formula & case & theory & remark & result \\
\hline
Si(100)-(2×1), with one F on each dimer atom & etch step (*Si)2(*SiF)Si• + CF4(g) → (*Si)2(*SiF)SiF + CF3(g) (the dangling bond taking F from CF4), 1.18 nm² cell & r²SCAN+rVV10 & not checked against measurements & binding energy of the reactant on the surface before reaction (negative if bound) -0.26 eV; E_rxn, isolated reactants to isolated products -0.19 eV; energy change from the separated reactants to the products as adsorbed, desorption not included -0.48 eV; desorption energy of the volatile product 0.29 eV \\
α-cristobalite SiO2(101) with a single-silanol density of 4.9 nm⁻² & reaction O-H* + GeMe4 → O-GeMe3* + CH4 (first ligand exchange), computational cell spanning 1.63 nm^2 & r²SCAN+rVV10 & not checked against measurements & reactant E_ad (negative for exothermic adsorption) -0.45 eV; E(separated products) − E(separated reactants) -1.16 eV; net energy change for adsorption plus surface reaction, starting from separated reactants and excluding product desorption -1.33 eV; E_des of the gas-phase product 0.17 eV \\